Relaxed structures from a DFT study of interstitial Be at the threading edge (a-type) dislocation in GaN (P63mc)

They can include metastable forms and reference structures, such as a clean host or a free molecule. Learned potentials proposed many of the starting structures, and made any amorphous part.

The defect in the dipole's cell (BeGa340N340, charge +1, net moment 1 μB), relaxed in r2SCAN:
681
Lattice="27.1054 0 -0.0001 1.511 27.6512 -0.0001 0 0 10.3674" pbc="T T T"
Ga 19.52 1.545 0
Ga 16.191 1.606 0
Ga 22.857 1.597 0
Ga 12.819 1.771 0.001
Ga 26.248 1.757 0.001
Ga 2.557 1.94 0.001
Ga 9.424 1.951 0.001
Ga 5.995 2.118 0.002
Ga 4.131 4.716 0.011
Ga 7.856 4.734 0.012
Ga 10.045 7.397 -0.001
Ga 27.197 10.038 0.001
Ga 11.895 10.126 0.001
Ga 3.005 10.387 0.001
Ga 8.978 10.429 0.002
Ga 5.991 10.623 0.001
Ga 10.528 13.124 0
Ga 4.45 13.28 0.002
Ga 7.519 13.301 0.003
Ga 12.072 15.859 0
Ga 2.902 15.977 0.001
Ga 9.047 16.019 0.002
Ga 5.972 16.062 0.002
Ga 13.664 18.605 0
Ga 1.305 18.687 0.001
Ga 4.392 18.801 0.002
Ga 7.507 18.82 0.002
Ga 10.608 18.75 0.002
Ga 18.491 21.129 0.006
Ga 23.565 21.159 0.006
Ga 15.42 21.311 0.003
Ga 26.65 21.361 0.003
Ga 2.712 21.503 0.001
Ga 12.279 21.46 0.001
Ga 5.907 21.567 0.001
Ga 9.101 21.551 0.001
Ga 21.032 23.668 0.017
Ga 17.489 23.915 0.004
Ga 24.583 23.937 0.005
Ga 14.113 24.097 0.001
Ga 27.978 24.124 0.001
Ga 10.794 24.24 0
Ga 4.21 24.257 0
Ga 7.506 24.295 0
Ga 19.343 26.478 0.001
Ga 22.721 26.481 0.001
Ga 15.93 26.668 0.003
Ga 26.15 26.675 0.003
Ga 12.544 26.85 0.002
Ga 2.452 26.855 0.002
Ga 5.837 27.001 0.001
Ga 9.173 26.999 0.001
N 5.207 7.795 1.937
N 6.785 7.806 1.938
N 17.976 9.813 1.942
N 21.078 9.779 1.941
N 14.903 9.948 1.945
N 24.172 9.856 1.942
N 27.215 10.048 1.943
N 11.874 10.139 1.946
N 3.037 10.374 1.927
N 8.941 10.416 1.928
N 5.989 10.651 1.913
N 19.525 12.56 1.93
N 22.575 12.581 1.93
N 16.499 12.698 1.938
N 25.586 12.769 1.936
N 13.505 12.909 1.942
N 1.438 13.063 1.936
N 10.532 13.132 1.938
N 4.439 13.293 1.932
N 7.527 13.314 1.933
N 21.037 15.289 1.904
N 18.039 15.422 1.927
N 24.03 15.466 1.927
N 15.076 15.679 1.939
N 26.98 15.779 1.936
N 12.083 15.877 1.941
N 2.89 15.99 1.939
N 9.057 16.031 1.941
N 5.972 16.069 1.94
N 19.568 18.079 1.907
N 22.491 18.098 1.906
N 16.679 18.436 1.932
N 25.377 18.496 1.93
N 13.669 18.621 1.943
N 1.299 18.698 1.942
N 4.391 18.805 1.945
N 7.51 18.824 1.946
N 10.615 18.76 1.945
N 19.521 1.524 1.965
N 16.193 1.583 1.966
N 22.856 1.57 1.966
N 12.816 1.748 1.966
N 26.252 1.73 1.965
N 2.562 1.916 1.968
N 9.419 1.93 1.969
N 5.995 2.095 1.977
N 17.882 4.275 1.959
N 21.163 4.261 1.959
N 24.471 4.334 1.961
N 14.587 4.368 1.962
N 0.731 4.496 1.966
N 11.241 4.535 1.967
N 4.17 4.709 1.98
N 7.816 4.728 1.981
N 19.524 7.007 1.951
N 22.734 7.029 1.952
N 16.322 7.071 1.953
N 25.958 7.142 1.954
N 13.116 7.208 1.955
N 2.101 7.358 1.952
N 9.884 7.41 1.953
N 18.523 21.156 1.954
N 23.529 21.179 1.953
N 15.443 21.308 1.958
N 26.626 21.352 1.957
N 2.705 21.494 1.953
N 9.105 21.546 1.953
N 12.288 21.457 1.953
N 5.906 21.56 1.953
N 21.031 23.613 1.987
N 17.488 23.889 1.97
N 24.582 23.905 1.969
N 14.116 24.073 1.962
N 27.976 24.094 1.961
N 4.209 24.235 1.96
N 10.797 24.222 1.961
N 7.507 24.28 1.96
N 19.349 26.449 1.973
N 22.715 26.449 1.972
N 15.932 26.64 1.967
N 26.149 26.64 1.967
N 2.45 26.824 1.965
N 12.546 26.823 1.965
N 5.834 26.978 1.967
N 9.177 26.978 1.968
Ga 19.869 19.914 2.419
Ga 22.187 19.932 2.418
Ga 17.851 0.663 2.592
Ga 21.191 0.662 2.592
Ga 14.471 0.826 2.594
Ga 24.585 0.824 2.595
Ga 0.888 1.004 2.596
Ga 11.084 1.006 2.596
Ga 4.308 1.174 2.595
Ga 7.68 1.175 2.595
Ga 16.221 3.432 2.592
Ga 19.52 3.373 2.592
Ga 22.827 3.417 2.592
Ga 12.886 3.585 2.595
Ga 26.18 3.563 2.595
Ga 2.476 3.746 2.603
Ga 9.505 3.763 2.603
Ga 5.995 3.962 2.61
Ga 17.91 6.118 2.591
Ga 21.134 6.104 2.591
Ga 14.689 6.212 2.592
Ga 24.37 6.173 2.591
Ga 0.521 6.328 2.595
Ga 11.455 6.372 2.595
Ga 3.795 6.511 2.608
Ga 8.198 6.534 2.609
Ga 19.52 8.847 2.591
Ga 16.403 8.913 2.593
Ga 22.648 8.868 2.591
Ga 25.754 8.979 2.595
Ga 13.325 9.053 2.596
Ga 1.696 9.185 2.603
Ga 10.296 9.245 2.603
Ga 4.606 9.571 2.61
Ga 7.384 9.589 2.61
Ga 17.979 11.647 2.589
Ga 21.057 11.609 2.587
Ga 24.13 11.69 2.59
Ga 14.944 11.793 2.592
Ga 27.152 11.894 2.592
Ga 11.947 11.995 2.593
Ga 3.006 12.204 2.596
Ga 8.976 12.247 2.597
Ga 5.989 12.419 2.601
Ga 19.511 14.377 2.581
Ga 22.575 14.399 2.581
Ga 16.492 14.532 2.588
Ga 25.588 14.602 2.588
Ga 13.52 14.761 2.589
Ga 1.441 14.899 2.59
Ga 10.528 14.969 2.593
Ga 4.449 15.103 2.596
Ga 7.508 15.125 2.596
Ga 21.036 17.075 2.573
Ga 18.038 17.241 2.586
Ga 24.032 17.284 2.586
Ga 15.115 17.528 2.586
Ga 26.951 17.618 2.586
Ga 12.104 17.716 2.591
Ga 2.871 17.815 2.593
Ga 5.956 17.893 2.593
Ga 9.049 17.857 2.593
Ga 16.925 20.257 2.605
Ga 25.137 20.31 2.605
Ga 1.152 20.521 2.593
Ga 13.821 20.453 2.593
Ga 4.323 20.633 2.592
Ga 10.674 20.59 2.591
Ga 7.504 20.654 2.592
Ga 19.126 22.91 2.596
Ga 22.938 22.931 2.596
Ga 15.736 23.124 2.588
Ga 26.342 23.164 2.588
Ga 2.577 23.32 2.589
Ga 12.418 23.286 2.589
Ga 5.869 23.392 2.59
Ga 9.139 23.379 2.59
Ga 21.031 25.527 2.592
Ga 17.59 25.718 2.596
Ga 24.481 25.732 2.596
Ga 14.197 25.902 2.594
Ga 27.894 25.92 2.594
Ga 4.172 26.07 2.592
Ga 7.506 26.118 2.592
Ga 10.832 26.059 2.592
N 20.236 19.872 4.434
N 21.824 19.884 4.433
N 17.912 6.123 4.544
N 21.128 6.11 4.544
N 14.709 6.213 4.544
N 24.349 6.18 4.544
N 0.451 6.324 4.544
N 11.529 6.363 4.545
N 3.568 6.493 4.53
N 8.43 6.513 4.531
N 19.517 8.841 4.535
N 16.403 8.903 4.536
N 22.644 8.862 4.535
N 13.339 9.037 4.537
N 25.742 8.967 4.535
N 1.666 9.164 4.536
N 10.329 9.219 4.538
N 4.541 9.536 4.512
N 7.451 9.553 4.513
N 17.969 11.631 4.528
N 21.057 11.596 4.527
N 24.14 11.674 4.528
N 14.936 11.777 4.533
N 27.161 11.877 4.532
N 11.939 11.971 4.536
N 3.007 12.189 4.526
N 8.977 12.231 4.528
N 5.99 12.372 4.518
N 19.502 14.353 4.514
N 22.587 14.375 4.514
N 16.489 14.523 4.526
N 25.595 14.595 4.525
N 13.511 14.74 4.534
N 1.45 14.885 4.529
N 10.519 14.953 4.533
N 4.456 15.081 4.528
N 7.5 15.102 4.529
N 21.039 17.024 4.49
N 18.075 17.248 4.513
N 23.999 17.292 4.512
N 15.135 17.512 4.532
N 26.934 17.607 4.529
N 12.109 17.703 4.537
N 2.866 17.803 4.535
N 9.045 17.845 4.537
N 5.952 17.883 4.536
N 13.88 20.448 4.548
N 28.202 20.52 4.547
N 4.305 20.634 4.545
N 10.69 20.589 4.546
N 7.502 20.655 4.545
N 17.846 0.689 4.56
N 21.196 0.69 4.56
N 14.469 0.851 4.558
N 24.586 0.854 4.557
N 0.889 1.037 4.559
N 11.082 1.034 4.559
N 4.314 1.212 4.565
N 7.674 1.211 4.565
N 16.218 3.449 4.553
N 19.519 3.39 4.553
N 22.828 3.438 4.553
N 12.888 3.603 4.555
N 26.177 3.587 4.555
N 2.472 3.77 4.565
N 9.51 3.784 4.566
N 5.995 4.031 4.582
N 17.102 20.245 4.553
N 24.965 20.301 4.552
N 19.196 22.934 4.567
N 22.871 22.956 4.566
N 15.767 23.133 4.555
N 26.313 23.176 4.554
N 2.566 23.336 4.552
N 12.428 23.297 4.553
N 5.866 23.406 4.551
N 9.14 23.391 4.551
N 21.031 25.565 4.569
N 17.598 25.737 4.563
N 24.473 25.755 4.562
N 14.2 25.924 4.558
N 27.89 25.947 4.557
N 4.174 26.099 4.557
N 7.505 26.141 4.556
N 10.829 26.084 4.558
Ga 4.88 7.718 5.101
Ga 7.115 7.733 5.102
Ga 19.52 1.546 5.183
Ga 16.191 1.606 5.184
Ga 22.857 1.597 5.184
Ga 12.821 1.767 5.185
Ga 26.246 1.754 5.185
Ga 2.555 1.935 5.186
Ga 9.427 1.945 5.186
Ga 5.995 2.118 5.185
Ga 17.883 4.288 5.181
Ga 21.16 4.277 5.181
Ga 14.596 4.381 5.181
Ga 24.461 4.351 5.181
Ga 0.706 4.506 5.181
Ga 11.266 4.54 5.18
Ga 4.122 4.726 5.19
Ga 7.866 4.744 5.191
Ga 19.522 7.012 5.18
Ga 22.717 7.035 5.18
Ga 16.336 7.073 5.18
Ga 25.906 7.145 5.18
Ga 13.17 7.206 5.179
Ga 1.942 7.35 5.186
Ga 10.045 7.399 5.187
Ga 17.975 9.808 5.181
Ga 21.073 9.775 5.181
Ga 14.913 9.941 5.182
Ga 24.162 9.852 5.182
Ga 27.191 10.044 5.184
Ga 11.899 10.129 5.185
Ga 3.007 10.379 5.184
Ga 8.975 10.419 5.184
Ga 5.99 10.584 5.174
Ga 19.519 12.549 5.179
Ga 22.578 12.571 5.18
Ga 16.496 12.692 5.18
Ga 25.587 12.765 5.18
Ga 13.502 12.894 5.182
Ga 1.442 13.059 5.182
Ga 10.53 13.125 5.184
Ga 4.45 13.272 5.185
Ga 7.517 13.293 5.186
Ga 21.038 15.266 5.18
Ga 18.051 15.423 5.176
Ga 24.02 15.469 5.176
Ga 15.075 15.662 5.18
Ga 26.984 15.768 5.181
Ga 12.078 15.862 5.184
Ga 2.897 15.976 5.185
Ga 9.047 16.017 5.186
Ga 5.97 16.06 5.185
Ga 19.644 18.111 5.16
Ga 22.418 18.13 5.16
Ga 16.719 18.411 5.189
Ga 25.341 18.475 5.189
Ga 13.69 18.603 5.185
Ga 1.28 18.684 5.186
Ga 10.619 18.749 5.186
Ga 4.383 18.799 5.186
Ga 7.507 18.819 5.186
Ga 18.832 21.103 5.178
Ga 23.226 21.127 5.177
Ga 15.547 21.291 5.18
Ga 26.526 21.34 5.18
Ga 2.67 21.495 5.183
Ga 9.112 21.547 5.184
Ga 12.322 21.452 5.183
Ga 5.897 21.564 5.184
Ga 21.031 23.685 5.198
Ga 17.513 23.891 5.192
Ga 24.558 23.912 5.192
Ga 14.131 24.081 5.185
Ga 27.96 24.107 5.185
Ga 4.203 24.25 5.184
Ga 10.802 24.233 5.184
Ga 7.506 24.29 5.184
Ga 19.345 26.482 5.186
Ga 22.719 26.485 5.186
Ga 15.936 26.66 5.187
Ga 26.144 26.666 5.187
Ga 2.446 26.847 5.186
Ga 12.549 26.842 5.186
Ga 5.836 26.997 5.184
Ga 9.174 26.995 5.184
N 19.521 1.524 7.149
N 22.856 1.57 7.15
N 12.816 1.747 7.15
N 26.251 1.729 7.149
N 17.882 4.275 7.143
N 21.163 4.261 7.143
N 24.471 4.334 7.145
N 14.587 4.368 7.146
N 0.731 4.495 7.149
N 11.241 4.534 7.15
N 19.524 7.008 7.135
N 22.734 7.029 7.136
N 16.322 7.071 7.137
N 25.957 7.142 7.139
N 13.117 7.208 7.14
N 2.101 7.356 7.145
N 9.883 7.408 7.147
N 17.977 9.815 7.127
N 21.078 9.78 7.125
N 14.903 9.949 7.129
N 24.171 9.858 7.126
N 27.214 10.048 7.127
N 11.874 10.139 7.131
N 3.037 10.374 7.114
N 8.942 10.417 7.115
N 5.988 10.654 7.091
N 19.526 12.564 7.115
N 22.574 12.585 7.115
N 16.5 12.7 7.12
N 25.585 12.771 7.119
N 13.506 12.91 7.126
N 1.438 13.064 7.12
N 10.532 13.133 7.123
N 4.438 13.295 7.115
N 7.528 13.316 7.116
N 21.037 15.301 7.102
N 18.042 15.426 7.106
N 24.027 15.47 7.105
N 15.076 15.68 7.124
N 26.98 15.78 7.121
N 12.083 15.877 7.125
N 2.89 15.99 7.122
N 9.057 16.032 7.124
N 5.972 16.07 7.124
N 19.568 18.123 7.073
N 22.491 18.142 7.073
N 16.675 18.435 7.122
N 25.381 18.495 7.121
N 13.67 18.621 7.126
N 1.298 18.697 7.124
N 4.39 18.805 7.128
N 7.51 18.825 7.129
N 10.615 18.76 7.128
N 18.579 21.133 7.103
N 23.474 21.156 7.103
N 15.453 21.31 7.121
N 26.616 21.354 7.12
N 2.701 21.494 7.131
N 9.106 21.546 7.134
N 12.292 21.457 7.132
N 5.906 21.56 7.134
N 14.117 24.071 7.145
N 27.975 24.092 7.144
N 4.208 24.235 7.143
N 10.798 24.221 7.144
N 7.507 24.279 7.144
N 2.45 26.823 7.148
N 12.547 26.823 7.148
N 16.194 1.583 7.15
N 2.562 1.917 7.153
N 9.419 1.931 7.154
N 5.995 2.094 7.161
N 4.17 4.711 7.162
N 7.816 4.73 7.162
N 5.213 7.797 7.152
N 6.778 7.808 7.153
N 21.031 23.617 7.178
N 17.493 23.879 7.156
N 24.577 23.895 7.155
N 19.349 26.449 7.158
N 22.715 26.449 7.157
N 15.934 26.637 7.151
N 26.147 26.638 7.15
N 5.834 26.978 7.151
N 9.177 26.977 7.151
Ga 21.036 17.109 7.736
Ga 17.851 0.662 7.776
Ga 21.191 0.661 7.776
Ga 14.472 0.825 7.777
Ga 24.585 0.823 7.777
Ga 0.888 1.005 7.779
Ga 11.084 1.007 7.779
Ga 4.308 1.175 7.777
Ga 7.68 1.175 7.777
Ga 16.221 3.432 7.776
Ga 19.52 3.373 7.775
Ga 22.827 3.417 7.775
Ga 12.885 3.585 7.777
Ga 26.181 3.563 7.777
Ga 2.479 3.751 7.782
Ga 9.502 3.768 7.781
Ga 5.995 3.963 7.783
Ga 17.91 6.118 7.775
Ga 21.134 6.104 7.774
Ga 14.689 6.212 7.775
Ga 24.37 6.173 7.774
Ga 0.525 6.327 7.772
Ga 11.452 6.371 7.772
Ga 3.822 6.527 7.773
Ga 8.171 6.548 7.774
Ga 19.52 8.848 7.774
Ga 16.403 8.914 7.776
Ga 22.648 8.868 7.775
Ga 25.754 8.979 7.777
Ga 13.325 9.052 7.778
Ga 1.698 9.184 7.781
Ga 10.294 9.243 7.781
Ga 4.61 9.557 7.763
Ga 7.379 9.574 7.763
Ga 17.98 11.649 7.773
Ga 21.057 11.611 7.771
Ga 24.129 11.692 7.773
Ga 14.945 11.794 7.774
Ga 27.151 11.894 7.774
Ga 11.947 11.994 7.776
Ga 3.007 12.203 7.775
Ga 8.974 12.246 7.776
Ga 5.989 12.418 7.775
Ga 19.51 14.383 7.767
Ga 22.576 14.404 7.767
Ga 16.495 14.535 7.769
Ga 25.586 14.605 7.768
Ga 13.52 14.761 7.773
Ga 1.442 14.899 7.774
Ga 10.528 14.969 7.775
Ga 4.448 15.104 7.777
Ga 7.508 15.125 7.778
Ga 18.05 17.249 7.754
Ga 24.02 17.292 7.755
Ga 15.114 17.527 7.774
Ga 26.953 17.618 7.775
Ga 12.104 17.717 7.774
Ga 2.871 17.816 7.776
Ga 5.956 17.894 7.776
Ga 9.049 17.858 7.776
Ga 19.89 19.926 7.773
Ga 22.166 19.945 7.772
Ga 16.937 20.265 7.757
Ga 25.125 20.318 7.756
Ga 1.147 20.523 7.766
Ga 13.826 20.455 7.766
Ga 4.322 20.633 7.771
Ga 10.676 20.591 7.771
Ga 7.504 20.655 7.773
Ga 19.132 22.891 7.786
Ga 22.931 22.912 7.784
Ga 15.736 23.122 7.771
Ga 26.343 23.161 7.772
Ga 2.577 23.319 7.772
Ga 12.418 23.285 7.771
Ga 5.869 23.392 7.773
Ga 9.139 23.378 7.773
Ga 21.031 25.522 7.775
Ga 17.592 25.713 7.774
Ga 24.479 25.727 7.775
Ga 14.197 25.902 7.775
Ga 27.894 25.919 7.775
Ga 4.172 26.07 7.775
Ga 7.506 26.118 7.775
Ga 10.832 26.059 7.775
N 17.847 0.686 9.744
N 21.194 0.687 9.744
N 14.467 0.857 9.741
N 24.589 0.86 9.74
N 0.893 1.044 9.742
N 11.079 1.041 9.743
N 4.315 1.216 9.748
N 7.673 1.215 9.748
N 16.218 3.45 9.737
N 19.519 3.389 9.737
N 22.828 3.439 9.737
N 12.886 3.606 9.738
N 26.18 3.59 9.738
N 2.478 3.781 9.747
N 9.503 3.794 9.748
N 17.912 6.123 9.728
N 21.129 6.11 9.728
N 14.705 6.213 9.728
N 24.353 6.18 9.727
N 0.463 6.322 9.724
N 11.516 6.361 9.725
N 3.628 6.502 9.718
N 8.368 6.522 9.719
N 19.517 8.841 9.719
N 16.401 8.902 9.72
N 22.645 8.861 9.719
N 13.332 9.033 9.72
N 25.748 8.965 9.718
N 1.68 9.161 9.719
N 10.317 9.217 9.721
N 4.564 9.554 9.689
N 7.431 9.573 9.69
N 17.969 11.63 9.712
N 21.057 11.596 9.71
N 24.142 11.672 9.712
N 14.928 11.768 9.716
N 27.171 11.867 9.715
N 11.933 11.967 9.72
N 3.015 12.187 9.707
N 8.971 12.23 9.709
N 5.991 12.388 9.696
N 19.499 14.358 9.7
N 22.59 14.38 9.699
N 16.468 14.501 9.707
N 25.617 14.571 9.706
N 13.5 14.733 9.717
N 1.461 14.878 9.712
N 10.513 14.949 9.716
N 4.46 15.083 9.711
N 7.501 15.105 9.712
N 21.038 17.066 9.666
N 18.004 17.196 9.684
N 24.071 17.24 9.684
N 15.097 17.502 9.717
N 26.971 17.596 9.715
N 12.091 17.698 9.72
N 2.883 17.801 9.717
N 9.04 17.844 9.719
N 5.957 17.883 9.719
N 19.667 19.829 9.742
N 22.395 19.853 9.741
N 16.869 20.261 9.709
N 25.195 20.318 9.708
N 13.799 20.449 9.723
N 1.174 20.522 9.722
N 4.329 20.635 9.725
N 10.665 20.589 9.726
N 7.501 20.656 9.726
N 15.735 23.146 9.743
N 26.344 23.191 9.742
N 2.579 23.343 9.736
N 12.414 23.304 9.736
N 5.869 23.409 9.734
N 9.136 23.394 9.734
N 17.589 25.751 9.742
N 24.482 25.769 9.742
N 14.192 25.936 9.74
N 27.898 25.959 9.739
N 4.177 26.105 9.74
N 7.505 26.146 9.74
N 10.825 26.09 9.741
N 5.995 4.035 9.763
N 19.139 22.917 9.758
N 22.929 22.942 9.756
N 21.032 25.548 9.755
Ga 21.038 15.283 10.348
Ga 17.884 4.288 10.365
Ga 21.16 4.277 10.365
Ga 14.596 4.381 10.364
Ga 24.461 4.351 10.365
Ga 0.708 4.504 10.366
Ga 11.264 4.538 10.366
Ga 19.522 7.012 10.364
Ga 22.719 7.034 10.363
Ga 16.335 7.072 10.363
Ga 25.911 7.144 10.363
Ga 13.164 7.204 10.363
Ga 1.944 7.347 10.366
Ga 4.798 7.803 10.358
Ga 7.196 7.822 10.359
Ga 17.975 9.806 10.365
Ga 21.074 9.775 10.364
Ga 14.908 9.936 10.366
Ga 24.164 9.85 10.366
Ga 19.52 12.55 10.362
Ga 22.578 12.572 10.363
Ga 16.488 12.679 10.364
Ga 25.597 12.751 10.365
Ga 13.497 12.889 10.365
Ga 1.446 13.055 10.365
Ga 18.022 15.395 10.361
Ga 24.049 15.439 10.362
Ga 15.063 15.655 10.362
Ga 26.995 15.761 10.362
Ga 19.55 18.034 10.356
Ga 22.512 18.055 10.355
Ga 16.674 18.414 10.355
Ga 25.384 18.478 10.355
Be 21.028 20.184 10.361
